Simulation summary

Rb2YPuSe4 in P2/m by r2SCAN+rVV10 → site moments (Pu) 4.82 μB
Sc4Ru2Sn5 in P2/m by r²SCAN → mean Bader charge (Sc) 1.48 e, mean Bader charge (Ru) -1.54 e, mean Bader charge (Sn) -0.57 e
Fr2LiRh3F12 in R-3m, no. 166 by r²SCAN → volume 15.7 Å³ per atom
Ca3AgAu6Ge4 in Imm2 by r²SCAN → field gradient Vzz (Ag) 7.69 ×10²¹ V/m², field gradient's asymmetry (Ag) 0.81